As measured, Ir (fcc, Fm-3m) has a work function of 5.27 eV. Within RPBE on rescaled PBEsol geometries, a (132) slab of iridium (space group Fm-3m, cubic) (vicinal to (111), no surface reconstruction) (remark: not checked against measurements) is found to have an electron work function of 4.92 eV.
gaseous SiCl3(CH2CH2CH2) was studied in ωB97X-D3(BJ), where its μ equals 1.95 D.